compound; symmetry; method; remark; heat of formation [eV/atom]; experiment
Te2O3ClF; P1; rev-vdW-DF2; -; -1.27; -
12H-CdI2; P-3m1; r2SCAN+D3(BJ); -; -0.95; CdI2 (phase not stated): formation enthalpy -203 kJ/mol, or -0.701 eV/atom (298 K)
Y6S3Te2Se4; P1; rev-vdW-DF2; -; -1.85; -
TaMo3SeS5Te2; Cm; PET-OMAD-S (machine-learned potential); doubtful: it includes the strain energy of another functional's geometry; -0.80; -
YZrHCl; R3m; WC; doubtful: it includes the strain energy of another functional's geometry; -0.78; -
Hf2ZrVN4; R3m; PET-MAD-S 1.6 (machine-learned potential); -; -1.73; -
Ca2Sn2AsP; P4mm; PET-OMAD-S (machine-learned potential); -; -0.76; -
SrCa3O12; C2; MACE-MPA-0 (machine-learned potential); -; -1.60; -
SrPbBaBN3; I4/mmm; WC; -; -0.60; -
SnGe5; P2_1/m; SevenNet-0 (machine-learned potential); -; 0.03; -
Si7C4Ge3; R3; r2SCAN+SOC; -; 0.12; -
A15 Nb3Ga; -; r²SCAN; -; -0.24; -
Cs4AsP5; Cm; rSCAN; doubtful: it includes the strain energy of another functional's geometry; -0.57; -
Sc6PtSeS; P-6; HSE06; -; -1.08; -
Ag4AlGa3Se8; P1; PET-OMAD-S (machine-learned potential); -; -0.45; -
FePtCuNi2; Pm; MACE-MPA-0 (machine-learned potential); -; 0.02; -